First-principles data

Compound; Space group; System; Theory; Remark; Result
Eu7Er8NbTe16; R-3m, #166; -; r2SCAN+rVV10; "4f moments left out; the magnetic order is undecided"; "largest atomic moment 6.91 μB; magnetisation 0.11 T; size of the spin polarisation at Fermi level 2 %; lead of parallel spins over the best other order -12 meV per magnetic atom"
ErCoC2; Amm2; (211) surface, no spin; DFT-r2SCAN; -; surface energy 2.0 J/m2